Simulation summary

a free-standing (100) film of 8 cation layers cut from rutile (P42/mnm) TiO2, bare | LDA on r2SCAN+rVV10 geometries (remark: not checked against measurements; these methods wrongly put other TiO2 phases below rutile) | energy relative to the bulk rutile (P42/mnm) phase 227.2 meV per cation
the reaction Mo((CH3)3CN)2(C2H5)Cl* → Mo((CH3)3CN)2Cl* + C2H5* on Mo(110) | RPBE//rev-vdW-DF2 (remark: a bond is so stretched that an adsorbate may be little more than its pieces; an earlier saddle may be higher) | activation barrier from the adsorbed reactant 0.33 eV
the aqueous cleavage of the Si-O bond of Si(CH2Cl)(OH)2-OSiH3 (a cluster model of a low-k film or a silane's monolayer) by HF with H3O⁺, 3 further explicit waters, etchant at 1 mol/L, its parts already together, an alternative to the lowest path found, associative path | ωB97M-V/SMD//B3LYP-D4 (remark: this method missed its lab check; the vibrations don't confirm a saddle) | Gibbs energy barrier at 25 °C (largest rise from the reactants or any minimum reached first) 70.0 kJ/mol
the gas-phase reaction Ru(CO)4(OH2) → Ru(CO)3(OH2) + CO | a collision-limit estimate on CCSD(T)//PBE0-D3(BJ) (remark: not checked against measurements) | log10 of an upper bound on the high-pressure rate constant in s⁻¹ (200 °C) 7.7 | log10 of an upper bound on the high-pressure rate constant in s⁻¹ (300 °C) 9.5 | log10 of an upper bound on the high-pressure rate constant in s⁻¹ (400 °C) 10.7
methylated a-SiO2 slab modeling SiOCH, bearing 2.8 Si-CH3 groups and 1.4 OH groups per nm², reaction O-H* + Ru(dmbd)(CO)3 → O-Ru(CO)3(dmbd·H)* (Ru(dmbd)(CO)3 = tricarbonyl(2,3-dimethylbutadiene)ruthenium) at a full inhibitor layer of bis(dimethylamino)dimethylsilane (bound by SiMe2(NMe2)2 + H* → SiC4H12N* + C2H7N; 0.7 per nm²), 1.45 nm² cell, gas at 10 Pa | transition-state theory on ωB97M-V//r2SCAN+rVV10 (remark: not checked against measurements; one patch of a glass that a learned potential made; the product can fall back, so it assumes a further step that takes 1 s; the slab may have a lower form; with estimated vibrations) | log10 of the net rate per site in s⁻¹, ignoring competing reactions (150 °C) -38.6 | log10 of the net rate per site in s⁻¹, ignoring competing reactions (250 °C) -34.2 | log10 of the net rate per site in s⁻¹, ignoring competing reactions (350 °C) -31.1
amorphous InGaZnO4 of low density (5.24 g/cm³), O atom (bonded to 3 In at 2.09 to 2.16 Å), defect-free, quenched sample 8 | r2SCAN with semicore states (remark: such values missed their lab check; a learned potential made the glass) | quadrupole coupling C_Q of ¹⁷O 4.74 MHz
bare W(110) surface, surface W atom (bonded to 10 W, and to N and C of the adsorbate; 0.1 Å above the adsorbate-free surface's top heavy atom) beside reacted Zr(NMe2)4 (split into C8H23N4Zr (on W) and H (on W)), coverage 0.88 per nm² | r2SCAN on r2SCAN+rVV10 geometries (remark: other products may be lower) | Bader charge of W (ground state) 0.28 e | Bader charge of W (with the core hole, counting its charge) -0.27 e
hexagonal lanthanum oxide (P-3m1), Cl_i center | DFT-r2SCAN (remark: this charge state isn't settled) | Bader charge of the Cl atom (defect charge -1) -0.72 e
reaction Ru(C6H6)(chd)(g) + 6 AlH3(N(CH3)3)(g) → RuAl6(s) + 2 C6H6(g) + 6 N(CH3)3(g) + 10 H2(g), chd: 1,3-cyclohexadiene | r2SCAN+rVV10//rev-vdW-DF2 (remark: this method missed its lab check, putting depositions too far uphill) | electronic reaction energy -3.06 eV | reaction free energy with each gas at 1 bar (200 °C) -9.99 eV | reaction free energy with each gas at 1 bar (300 °C) -11.31 eV | reaction free energy with each gas at 1 bar (400 °C) -12.64 eV
scission of surface-bound B2 to 2 surface-bound B atoms on the Co/Si termination of CoSi(100) | harmonic transition-state theory on rev-vdW-DF2 (remark: this method missed its lab check on barriers; the surface itself rearranges; the saddle has no imaginary mode on a rigid slab; a lower path, on which other bonds change too, may exist; the barrier may be far too high, as the path may not begin at the reactant's lowest pose) | log10 of the forward rate constant in s⁻¹ (200 °C) -8.4 | log10 of the forward rate constant in s⁻¹ (300 °C) -4.6 | log10 of the forward rate constant in s⁻¹ (400 °C) -2.0
monoclinic Al7InN8 (Cm), W_In center, an ordered alloy | r2SCAN with HSE06 band edges (remark: spin-orbit coupling matters here, and is left out; less sure for a partly filled d or f shell; an unsure finite-size correction; the host's gap may be too narrow) | transition level above valence band (+3/+2) 1.75 eV | transition level below conduction band (+3/+2) 2.78 eV
amorphous HfO2 with 6.7 OH per nm², (1-ethyl-1,4-cyclohexadiene)(ethylbenzene)ruthenium adsorbed, 1.19 nm² cell, gas at 10 Pa | transition-state theory on HSE06-D3(BJ)//r2SCAN+rVV10 (remark: not checked against measurements; crowded by its periodic images; one patch of a glass that a learned potential made) | log10 of the equilibrium fractional coverage by the intact molecule, ignoring reactions (250 °C) -0.3